C dangling bond with three Si neighbors and an added H atom near the polar 4H-SiC/SiO2 interface in model 4, 0.9 Å from the SiO2/4H-SiC(000-1) C-face interface (interface 2), on the 4H-SiC side; r²SCAN (remark: one site in one model; a lower structure may be missing; the same calculation in HSE06 missed its lab check); H binding energy, interstitial reference 7.2 Å into the 4H-SiC (positive = bound), p-type limit with EF at the 4H-SiC VBM: 3.15 eV; binding energy (positive if bound) relative to interstitial H 7.2 Å into the 4H-SiC, Fermi level at mid-gap of 4H-SiC: 4.30 eV; binding energy of H (positive for bound) referenced to the H interstitial 7.2 Å deep in 4H-SiC, EF at the conduction-band minimum of 4H-SiC: 1.81 eV